According to PET-MAD-S 1.6+D3(BJ) (machine-learned potential), the (110) AgSnInSe3 surface [Cmcm, No. 63] (thickness t = 11.3 Å) has a surface energy of 0.51 J/m2.
At the PBEsol+DMFT level, Co2Cu5Al [Pmm2, No. 25] shows a largest lasting moment of a d shell in the paramagnet of 1.203 μB, a largest instantaneous moment of a d shell of 1.685 μB and a mass enhancement of the quasiparticles of 2.819.
At the GGA-PBEsol level, the (001) TiRuO4 surface [P21/c, No. 14] (thickness t = 9.7 Å) shows a surface energy of 1.33 J/m2.
At the r²SCAN level, MgIn2SiO6 [I4/m, No. 87] shows a volume of 10.0 Å³/atom.